Calculated properties

r2SCAN+rVV10 predicts that an orthorhombic (Pca2_1) Hf0.5Zr0.5O2(001) ferroelectric capacitor with Mo(110) electrodes at zero bias (8 cation planes thick, ordered alloy, bcc Mo strained to fit the film, abrupt single-domain model, polarization counted from cubic fluorite, with 1/2 O removed for each outermost cation at its top interface, polarized toward the top interface, planes counted from the interface that the polarization points away from) (remark: not checked against measurements) has a density of states at the Fermi level in cation plane 1 of 0.11 per eV per cation, a density of states at the Fermi level in cation plane 2 of 0.0070 per eV per cation, a density of states at the Fermi level in cation plane 3 of 0.00037 per eV per cation, a density of states at the Fermi level in cation plane 4 of 4.3e-05 per eV per cation, a density of states at the Fermi level in cation plane 5 of 0.00015 per eV per cation and a density of states at the Fermi level in cation plane 6 of 0.0024 per eV per cation.

r2SCAN+rVV10 predicts that an orthorhombic (Pca2_1) Hf0.5Zr0.5O2(111) ferroelectric capacitor with Ru(0001) electrodes at zero bias (6 cation planes thick, ordered alloy, hcp Ru strained to fit the film, abrupt single-domain model, polarization counted from cubic fluorite, with W in place of all the outermost cations and 1 O added for each outermost cation at its top interface, polarized toward the top interface, planes counted from the interface that the polarization points away from) (remark: not checked against measurements; the film became distorted at an interface) has a density of states at the Fermi level in cation plane 1 of 0.078 per eV per cation, a density of states at the Fermi level in cation plane 2 of 0.0046 per eV per cation, a density of states at the Fermi level in cation plane 3 of 0.00028 per eV per cation, a density of states at the Fermi level in cation plane 4 of 0.00099 per eV per cation, a density of states at the Fermi level in cation plane 5 of 0.018 per eV per cation and a density of states at the Fermi level in cation plane 6 of 0.56 per eV per cation.